First-principles data

Within DFT (r2SCAN), ordered Sr0.5Ca0.5Zn [Pmc2_1, orthorhombic] is found to have a G of 12 GPa and an elastic modulus (E) of 33 GPa.

defect chalcopyrite CdAl2S4 [I-4] was studied in r2SCAN+rVV10, where its G equals 23 GPa and its elastic modulus (E) equals 60 GPa.

Ba3Hg4Pb7 intermetallic [C2/m, monoclinic] was studied in DFT (r2SCAN), where its G equals 12 GPa and its elastic modulus (E) equals 32 GPa.

Within DFT (r2SCAN), double perovskite calcium orthotellurate is found to have a G of 69 GPa and an elastic modulus (E) of 175 GPa.

Within r2SCAN+D4, Bi10Se3 [R-3m] is found to have a G of 18 GPa and an elastic modulus (E) of 46 GPa.

Within r2SCAN+rVV10, Ac3Mg2Zn9 intermetallic [Immm, orthorhombic] is found to have a G of 27 GPa and an elastic modulus (E) of 70 GPa.

Cs6SiS4 [P6_3mc, hexagonal] was studied in r2SCAN+rVV10, where its G equals 8 GPa and its elastic modulus (E) equals 19 GPa.

Within r2SCAN+rVV10, CsAg(NO3)2 [C2/m, monoclinic] is found to have a G of 8 GPa and an elastic modulus (E) of 23 GPa.

Within DFT (r2SCAN), CuInGeSe4 [I-4] is found to have a G of 20 GPa and an elastic modulus (E) of 50 GPa.

GdY3V4O16 (gadolinium yttrium vanadium oxide) [C222, orthorhombic] was studied in r2SCAN+U, where its G equals 52 GPa and its elastic modulus (E) equals 138 GPa.

Zr3Ag4Zn2 intermetallic [Cccm, orthorhombic] was studied in r2SCAN+rVV10, where its G equals 55 GPa and its elastic modulus (E) equals 144 GPa.

BaAgO2 (barium silver oxide) [P4/mmm, tetragonal] was studied in DFT-PBEsol, where its G equals 51 GPa and its elastic modulus (E) equals 130 GPa.